DFT (r2SCAN) run on a-In-Zn-O (cation ratio In:Zn = 1:2), O atom (bonded to 3 In and 1 Zn; 3.54 Å from the defect) at an O vacancy (charge 0; the missing O was bonded to 2 In and 3 Zn; nearest metals Zn at 2.0 Å, In at 2.0 Å, Zn at 2.1 Å, In at 2.2 Å and Zn at 2.5 Å) (remark: such values missed their lab check; a learned potential made the glass; it may ionize in a larger cell) finished: quadrupole coupling C_Q of ¹⁷O = 1.86 MHz, field-gradient asymmetry η = 0.71
DFT (r2SCAN) run on a-InGaZnO4 (low density, 4.75 g/cc), O atom (bonded to 1 Ga and 2 Zn at 1.81 to 1.91 Å), defect-free, quenched sample 7 (remark: such values missed their lab check; a learned potential made the glass) finished: quadrupole coupling C_Q of ¹⁷O = 5.59 MHz, field-gradient asymmetry η = 0.27
r2SCAN with semicore states run on amorphous In-Ga-Zn oxide (In:Ga:Zn = 2:2:1), O atom (bonded to 3 In and 1 Zn at 1.94 to 2.29 Å), defect-free, quenched sample 1 (remark: such values missed their lab check; a learned potential made the glass) finished: quadrupole coupling C_Q of ¹⁷O = -2.58 MHz
DFT (r2SCAN) run on a-In–Ga–Zn–O with cation ratio In:Ga:Zn = 4:2:3, O atom (bonded to 2 In and 2 Zn; 2.92 Å from the defect) at interstitial H (charge +1; as a hydroxyl; nearest metals Zn at 2.3 Å, Zn at 2.4 Å, Zn at 2.8 Å, In at 2.9 Å and Zn at 2.9 Å) (remark: such values missed their lab check; a learned potential made the glass; the sign means little, as η is near 1) finished: quadrupole coupling C_Q of ¹⁷O = -1.24 MHz, field-gradient asymmetry η = 0.96
HSE06 on r2SCAN geometries run on amorphous In-Ga-Zn oxide (In:Ga:Zn = 10:1:1), O atom (bonded to 3 In and 1 Zn at 1.95 to 2.30 Å), defect-free, quenched sample 1 (remark: such values missed their lab check; a learned potential made the glass) finished: quadrupole coupling C_Q of ¹⁷O = 2.27 MHz
LAK on r2SCAN geometries run on a-In–Ga–Zn–O with cation ratio In:Ga:Zn = 1:3:2, O atom (bonded to 2 Ga and 1 Zn; 3.16 Å from the defect) at an O vacancy holding one H (charge -1; as H on metal; the missing O was bonded to 1 In, 1 Ga and 2 Zn; nearest metals Zn at 1.4 Å, Ga at 1.6 Å, Zn at 2.3 Å, In at 2.4 Å and Ga at 3.4 Å) (remark: such values missed their lab check; a learned potential made the glass; it may ionize in a larger cell; metals trap two of the electrons, and in HSE06 such forms are almost never as stable as charge +1) finished: quadrupole coupling C_Q of ¹⁷O = 4.21 MHz
r2SCAN with semicore states run on non-crystalline Ga2O3, O atom (bonded to 3 Ga at 1.82 to 1.96 Å), defect-free, quenched sample 3 (remark: such values missed their lab check; a learned potential made the glass) finished: quadrupole coupling C_Q of ¹⁷O = 4.94 MHz
LAK on r2SCAN geometries run on a-Ga-Zn-O (cation ratio Ga:Zn = 1:2), O atom (bonded to 1 Ga and 2 Zn at 1.86 to 1.93 Å), defect-free, quenched sample 2 (remark: such values missed their lab check; a learned potential made the glass) finished: quadrupole coupling C_Q of ¹⁷O = 3.50 MHz
LAK on r2SCAN geometries run on amorphous In-Ga-Zn oxide (In:Ga:Zn = 2:1:3), O atom (bonded to 2 In and 2 Zn; 3.31 Å from the defect) at interstitial H (charge -1; as H on metal; nearest metals Ga at 1.7 Å, Zn at 2.0 Å, Zn at 2.4 Å, Zn at 2.8 Å and Zn at 3.2 Å) (remark: such values missed their lab check; a learned potential made the glass; usually not the lowest form at this charge) finished: quadrupole coupling C_Q of ¹⁷O = 3.15 MHz
DFT (r2SCAN) run on a-In-Ga-O (cation ratio In:Ga = 1:1), O atom (bonded to 1 In and 2 Ga; 3.22 Å from the defect) at an O vacancy (charge +2; the missing O was bonded to 2 In and 1 Ga; nearest metals In at 2.2 Å, In at 2.4 Å, Ga at 2.8 Å, Ga at 3.1 Å and Ga at 3.4 Å) (remark: such values missed their lab check; a learned potential made the glass; includes a lasting rearrangement of the glass) finished: quadrupole coupling C_Q of ¹⁷O = 4.54 MHz, field-gradient asymmetry η = 0.20
HSE06 on r2SCAN geometries run on a-In–Ga–Zn–O with cation ratio In:Ga:Zn = 1:1:4, O atom (bonded to 1 In, 1 Ga and 2 Zn; 2.62 Å from the defect) at interstitial H (charge -1; as a hydroxyl; nearest metals Zn at 2.3 Å, In at 2.6 Å, Ga at 2.7 Å, In at 2.8 Å and Ga at 2.8 Å) (remark: such values missed their lab check; a learned potential made the glass; it may ionize in a larger cell; metals trap two of the electrons, and in HSE06 such forms are almost never as stable as charge +1) finished: quadrupole coupling C_Q of ¹⁷O = 2.28 MHz
HSE06 on r2SCAN geometries run on a-In-Zn-O (cation ratio In:Zn = 1:5), O atom (bonded to 1 In and 3 Zn; 3.31 Å from the defect) at an O vacancy holding two H (charge +2; as one H on metal and a hydroxyl; the missing O was bonded to 3 In; nearest metals In at 2.1 Å, In at 2.2 Å, In at 2.9 Å, Zn at 3.5 Å and In at 3.6 Å) (remark: such values missed their lab check; a learned potential made the glass) finished: quadrupole coupling C_Q of ¹⁷O = 3.60 MHz